monoclinic Cu2Au5Zn5 (C2/m, no. 12) by r2SCAN => electrons per atom (filled shells, Cu 3d) 9.8, band centre from the Fermi level (filled shells, Cu 3d) -2.91 eV, electrons per atom (filled shells, Au 5d) 9.8, band centre from the Fermi level (filled shells, Au 5d) -5.14 eV, electrons per atom (filled shells, Zn 3d) 10, band centre from the Fermi level (filled shells, Zn 3d) -7.84 eV
rhombohedral AlSe (R3m, no. 160) by r2SCAN+rVV10 => nearest neighbours (Al–Se) 2.45 Å
monoclinic Li2PbPuS4 (P2/m, no. 10) by HSE06 => calculated band gap 0.68 eV
Sc3PbB (Pm-3m) by r2SCAN => interband ε2 (3 eV) 15, interband ε2 (5 eV) 5.9